Crystal; Symmetry; Case; Theory; Remark; Result
tetragonal Ti2N; P4_2/mnm; interstitial S diffusion, at the energy minimum S displaces one N atom and sits on its lattice site; RPBE on rescaled r2SCAN geometries; "not checked against measurements; the lowest interstitial has a host atom off its site, which may take a high barrier to reach; in the undisturbed crystal it would dissolve less, bind to vacancies more strongly and perhaps move faster; reaching this path from the most stable site may cost more"; "migration barrier for diffusion along [001] (without zero-point energy) 0.65 eV; migration barrier for diffusion along [001] (with zero-point energy from r2SCAN) 0.62 eV"
hexagonal TaN; P-62m; interstitial He diffusion; DFT-r2SCAN; not checked against measurements; "migration barrier for diffusion along [001] (without zero-point energy) 0.15 eV; migration barrier for diffusion along [001] (with zero-point energy) 0.19 eV"